MgLaAu2Zn2 (P-3m1) by PBEsol -> lowest optical phonon frequency at Γ (imaginary shown as negative) 58.38 1/cm, phonon contribution to the basal-plane electrical resistivity at 300 K 26.62 μΩ cm, c-axis electron-phonon resistivity at 300 K 51.37 μΩ cm, electron-phonon coupling constant λ 0.651, average distance an electron travels between collisions at 300 K 4.990 nm
Ba2TaSnO6 (P4/mmm), +1.5% uniaxial strain along [110] by HSE06 -> lowest optical phonon frequency at Γ (imaginary shown as negative) 44.16 1/cm
Ag2InAlSeS3 (P1) by PET-OMat-S (machine-learned potential) -> lowest optical phonon frequency at Γ (imaginary shown as negative) 30.75 1/cm
LuRhH6 (R-3m) by PET-OMAD-S (machine-learned potential) -> lowest optical phonon frequency at Γ (imaginary shown as negative) -531.0 1/cm
La4Cd3Ga (R-3m) by r2SCAN -> lowest optical phonon frequency at Γ (imaginary shown as negative) 47.36 1/cm
LiYTe2 (P-3m1) by MACE-MPA-0 (machine-learned potential) -> lowest optical phonon frequency at Γ (imaginary shown as negative) 84.87 1/cm
TaNb5S6 (P-31m), +3% biaxial strain in the (0001) plane by HISS -> lowest optical phonon frequency at Γ (imaginary shown as negative) 33.73 1/cm
Ni6AlSi (P4/mmm) by PET-OMat-S (machine-learned potential) -> lowest optical phonon frequency at Γ (imaginary shown as negative) 141.7 1/cm
Ba2Au3Ge (Pmm2) by HSE06 -> lowest optical phonon frequency at Γ (imaginary shown as negative) 46.59 1/cm
AlB2P3 (P3m1) by PBEsol -> lowest optical phonon frequency at Γ (imaginary shown as negative) 109.0 1/cm
ZnGaAlS2O2 (C2), +2% biaxial strain in the (001) plane by HSE06 -> lowest optical phonon frequency at Γ (imaginary shown as negative) 99.15 1/cm
L12 Ni3Mn (Pm-3m) by HSE06 -> lowest optical phonon frequency at Γ (imaginary shown as negative) 207.1 1/cm